ordered YSn1.5Si0.5 (C222_1); r²SCAN; density of states within about 0.4 eV of the Fermi energy: 0.414 states/eV per atom
Ti5In3 (Cmmm); r²SCAN-L; density of states within about 0.4 eV of the Fermi energy: 1.215 states/eV per atom
S2 Se2 Ta1 W1 (P3m1), neutral Se on the W site, supercell size: 24 atoms; r²SCAN+D3(BJ); average nearest-neighbor outward relaxation at the defect site: 0.103 Å; largest displacement magnitude among host-lattice atoms: 0.183 Å
Ba1 Ge2 Pt1 Sn1 (I4mm), neutral O at an interstitial site, supercell size: 25 atoms; r²SCAN; density of states within about 0.4 eV of the Fermi energy: 0.338 states/eV per atom
Cd2Hg2ZnS5 (Cm), (010) surface, 4.1 Å film; HSE; average nearest-neighbor distance: 2.383 Å; film thickness (nucleus to nucleus): 2.631 Å; shortest interatomic distance: 2.258 Å
Al2 S1 Se2 (I4_1md), Sb replacing S, sublattice concentration 1/6; r²SCAN; ΔE_sub: 2.62 eV
Au1 Ni2 Sn4 (R-3m), (11-20) face, 6.3 Å thin film; r²SCAN+rVV10; E_vac − EF: 4.52 eV
Rh3 Y2 Zr1 (P-3m1), (10-10) face, 8.2 Å thin film; HSE; E_vac − EF: 2.89 eV
La2PbI2 (R-3m), neutral I-on-Pb antisite, 35-atom cell, from the pure elements; r²SCAN+rVV10 (remark: doubtful: it includes the strain energy of another functional's geometry); defect formation enthalpy ΔHf: -1.08 eV
Bi2 Sb2 Te3 (R-3m), (11-20) face, 8.7 Å thin film; MS-B86bl; EA: 4.08 eV
Hf2PtSe3Te3, S substituting for Se (site 2 of 3) in a sheet, 1 in 9; HISS+SOC; VBM depth below vacuum: 5.22 eV
Sc2SbS (R3m), (11-20) surface, 7.4 Å film; r²SCAN+SOC; E_vac − EF: 3.88 eV